α-cristobalite SiO2(101) with 4.9 single silanols per nm², reaction O-H* + TaCl5 → O-TaCl4* + HCl (first ligand exchange), 1.63 nm² cell / ωB97M-V//r²SCAN+rVV10 (remark: r2SCAN+rVV10 missed its lab check on barriers) / activation barrier relative to the adsorbed state 0.46 eV / ΔE_TS with reactants at infinite separation as reference -0.74 eV / reverse activation barrier with an intermediate as starting state 0.42 eV / overall kinetic barrier for reaction and desorption (largest cumulative climb between any state and a later one) 0.57 eV
Si(001)-(2×1):Cl with rebonded SB steps, reaction PH3(g) + Cl* → PH2* + HCl(g) (exchange with a surface group; the two bonds swap partners) at a surface Si atom that is rebonded to a step, 4.73 nm² supercell / ωB97M-V//r²SCAN+rVV10 (remark: not checked against measurements; a higher saddle may lie on the way; the saddle covers only a later part of the step) / activation barrier relative to the adsorbed state 1.23 eV / ΔE_TS with reactants at infinite separation as reference 0.84 eV / reverse reaction barrier relative to the adsorbed product state 0.28 eV